Computed values

compound	symmetry	system	functional	remark	result
GeSe with an amorphous structure	-	one Ar atom, at one cell's lowest site, centred 2.74 Å from the nearest atom of the undisturbed glass, closest contact Ar to Se 3.34 Å	PBE0-D3(BJ) on r²SCAN+rVV10 geometries	not checked against measurements; a learned potential made the glass	energy of solution from the gas phase (negative if energetically favourable) 0.19 eV
Si DB with three C nearest neighbours near the interface of SiO₂/4H-SiC, polar faces	-	0.8 Å into the 4H-SiC from interface 1, the Si face, (0001), of 4H-SiC against SiO2, total charge 0, reaction: Si• + H2S → Si-SH + H	DFT (r2SCAN)	one path at one site in one model; the end is hardly a minimum; not checked against measurements	energy change of the reaction (products minus reactants) 1.58 eV
cubic AlSb	-	Si-for-Al substitution (Si_Al), charge -1, Si relaxed off the site, like an interstitial beside a vacancy, no free-carrier scattering, 1e20 defects/cm³	r²SCAN + T-matrix and Boltzmann transport	this method missed its lab check on dopants that give free carriers; the defect's scattering is probably a little low	phonon thermal conductivity at 200 K 19.5 W/mK; phonon thermal conductivity at 400 K 12.5 W/mK; phonon thermal conductivity at 600 K 9.55 W/mK
gas-phase ion-pair formation e⁻ + TeH(NEt2) → Te(NEt2)⁺ + H⁻ + e⁻	-	-	r²SCAN-D4//ωB97X-D3(BJ)	not checked against measurements; a ground state's spin is unsure	0 K thermochemical threshold energy 8.92 eV
monoclinic ZrO2	P21/c	Cl on O's site next to interstitial F, charge +1, spin 1/2, on the O site with 3 Zr at a mean 2.09 Å, about C1 symmetry, nucleus: Cl with 1 O at 2.21 Å, 4 Zr at 2.47 to 2.92 Å and 1 F at 2.49 Å, part of the defect, 2.21 Å from the atom with the most spin	hybrid DFT (HSE06)	this charge is never the stable one; the isotropic part lacks core polarization; in a test radical the isotropic part was over 25% off the all-electron value	³⁵Cl principal hyperfine coupling constant of smallest magnitude 40.6 MHz; principal component of A(³⁵Cl) with the second-largest magnitude 41.1 MHz; largest-magnitude principal value of the ³⁵Cl hyperfine tensor 187 MHz
the reaction (CH3)2NNH2* → CH3N(CH2)NH2* + H* on Mo(110) precovered with 2.3 (EtCp) per nm²	-	1.75 nm² cell	harmonic transition-state theory on r²SCAN+rVV10//rev-vdW-DF2	the same calculation in rev-vdW-DF2 missed its lab check on clean surfaces' barriers; any barrier to entering the layer is left out; may be too fast, as any rise to the separated fragments isn't counted	log10 γ (reaction probability per gas-phase collision with the surface, no blocking by the layer, 300 °C) -2.0
bare m-HfO₂(-111) with adsorbed H₂Se	-	coverage 0.76 per nm², reacted: split into SeH (on Hf) and H (on O), 1 Se-H bond opened	HSE06-D3//r²SCAN+rVV10	not checked against measurements; other products may be lower	adsorption energy with surface reaction, referenced to the gas-phase molecule (exothermic negative) -2.13 eV
the reaction cyclo[CH2CHCHCHCHCH]* → C6H6* + H* on Ir(100)	-	-	rev-vdW-DF2	-	C-H bond length in the transition state (breaking bond) 1.33 Å; transition-state imaginary-mode wavenumber with immobile slab atoms, sign dropped 393 1/cm; transition-state net Bader charge of the adsorbate -0.04 e; ΔZPE‡ (forward) -0.13 eV